Computed values

With r2SCAN, we obtain for an O atom (bonded to 1 In and 2 Zn at 1.89 to 2.07 Å) in reduced-density amorphous InGaZnO4 (ρ = 5.24 g cm⁻³) (defect-free, quenched sample 4) (remark: such values missed their lab check; a learned potential made the glass) a quadrupole coupling C_Q of ¹⁷O of 6.03 MHz and a field-gradient asymmetry η of 0.17.
Calculations on an O atom (bonded to 4 In; 2.70 Å from the defect) at an O vacancy (charge +2; the missing O was bonded to 3 In and 1 Zn; nearest metals Zn at 2.1 Å, In at 2.2 Å, In at 2.8 Å, In at 2.9 Å and Ga at 3.1 Å) in amorphous multicomponent oxide with In, Ga and Zn cations in a mole ratio of 2:1:1 with LAK on r2SCAN geometries (remark: such values missed their lab check; a learned potential made the glass; includes a lasting rearrangement of the glass) yield a quadrupole coupling C_Q of ¹⁷O of 3.14 MHz.
Calculations on an O atom (bonded to 4 In at 2.07 to 2.19 Å) in amorphous multicomponent oxide with In, Ga and Zn cations in a mole ratio of 10:1:1 (defect-free, quenched sample 1) with r2SCAN (remark: such values missed their lab check; a learned potential made the glass) yield a quadrupole coupling C_Q of ¹⁷O of -1.93 MHz and a field-gradient asymmetry η of 0.49.
Calculations on an O atom (bonded to 4 In; 3.68 Å from the defect) at interstitial H (charge -1; as a hydroxyl; nearest metals Zn at 2.3 Å, Zn at 2.4 Å, Zn at 2.5 Å, In at 2.8 Å and Zn at 3.0 Å) in indium zinc oxide (amorphous, 1 In per 2 Zn) with LAK on r2SCAN geometries (remark: such values missed their lab check; a learned potential made the glass; metals trap two of the electrons, and in HSE06 such forms are almost never as stable as charge +1) yield a quadrupole coupling C_Q of ¹⁷O of 4.31 MHz.